Simulation summary

Crystal & Symmetry & Functional & Remark & Formation energy from the elements [eV per atom] \\
\hline
HgSb$_{2}$Se$_{2}$Cl$_{2}$ & C2/m & HSE06 & doubtful: it includes the strain energy of another functional's geometry & -0.45 \\
Y$_{2}$InAlS$_{6}$ & R3 & TM & - & -1.50 \\
ordered W$_{0.5}$Mo$_{0.5}$Pt & P4/mmm & HSE06 & doubtful: it includes the strain energy of another functional's geometry & -0.24 \\
CsKAg$_{2}$Te$_{2}$ & P$\bar{3}$m1 & r²SCAN & - & -0.78 \\
A15 V$_{3}$Pt & - & MACE-MPA-0 (machine-learned potential) & - & -0.43 \\
In$_{3}$GaGe$_{4}$O$_{14}$ & R$\bar{3}$m & r2SCAN+D3(BJ) & - & -1.86 \\
SrIn2PbCl6 & R3 & PET-MAD-S 1.6 (machine-learned potential) & - & -1.63 \\
Ti6N & P-31m & MS-PBEl & - & -0.54 \\